First-principles data

We ran HSE06 on a nitrogen–fluorine defect pair (N(O)–F(O)) in InGaZnO4 (#10) (with its cations ordered, in its lowest form at each charge) (remark: not checked against measurements) and found that its relaxation volume in charge state 0 is 3.0 Å³, its strain derivative of the formation energy in charge state 0 under tensile biaxial strain in the (001) plane is -55 meV/% and its strain coefficient of the formation energy for uniaxial stress along [100], tension positive, charge state q = 0 is -31 meV/%.